Simulation summary

Pd₂PtAl₅ (I4/mmm), constrained to the Al₅PtNi₂ lattice; HSE06; D(E) averaged from about 0.2 eV below to about 0.2 eV above EF 0.162 states/eV per atom; arithmetic mean of the Voigt and Reuss shear moduli 78.51 GPa; Young's modulus (Voigt–Reuss–Hill average) 211.2 GPa; C11 312.9 GPa; C12 181.6 GPa; C13 202.6 GPa